{"formula": "a-InGaZnO₄ (low density, 5.24 g/cc)", "case": "In atom (neighbours O at 2.11, 2.15, 2.33 and 2.34 Å; nearest metal Ga at 2.95 Å; 1.94 Å from the defect) with the most spin in its sphere at an O vacancy (charge +1; the missing O was bonded to 1 In, 1 Ga and 2 Zn; nearest metals In at 1.9 Å, Zn at 2.3 Å, Zn at 2.4 Å, Ga at 2.7 Å and Zn at 3.6 Å)", "xc": "LAK on r2SCAN geometries", "remark": "not checked against measurements; a learned potential made the glass; the isotropic part lacks core polarization; this form is never the stable one in HSE06", "isotropic ¹¹⁵In hyperfine coupling [MHz]": 5711, "principal ¹¹⁵In hyperfine value (smallest in size) [MHz]": 5621, "principal ¹¹⁵In hyperfine value (middle in size) [MHz]": 5631, "principal ¹¹⁵In hyperfine value (largest in size) [MHz]": 5882}